DFT results

At the DFT-PBEsol level, cubic MoMnCoGa in No. 216 shows a formation energy of -0.09 eV atom⁻¹.